DFT results

CdIn₄Bi₄S [R3m] was studied in r²SCAN+rVV10, where its cell volume per atom equals 35.3 Å³/atom.
Within r²SCAN+rVV10, PrIr₂Zn₄ [P4₂/mnm] is found to have a volumetric mass density of 11.09 g/cc, a formation energy ΔEcp relative to the most competing phases of 51 meV per atom and a Fermi-level density of states of 0.38 per eV per atom.